First-principles data

r2SCAN meta-GGA predicts that an Al substitutional on Ge in rutile germanium oxide (P4₂/mnm, no. 136) (charge state -1) has an Al–O distance to the 4 nearest O neighbors of 1.89 Å, an Al–O bond-stretching stiffness for each of the 4 O atoms closest to Al of 5.3 eV/Å², a distance from Al to each of its 5th through 6th closest O neighbors of 1.92 Å and an Al–O stretching force constant for the 5th to 6th nearest O atoms of 3.2 eV/Å².

GGA-PBEsol gives an Al substitutional on In in bixbyite indium sesquioxide (Ia-3, no. 206) (In(S₆) site, q = +2) a shortest Al–O interatomic distance of 1.85 Å, a 2nd shortest Al-O interatomic distance around Al of 1.86 Å, a 3rd shortest Al–O interatomic distance of 1.89 Å, a separation between aluminum and its 4th closest neighboring oxygen atom of 2.00 Å, a separation between aluminum and its 5th closest neighboring oxygen atom of 2.03 Å and a separation between aluminum and its 6th closest neighboring oxygen atom of 2.07 Å.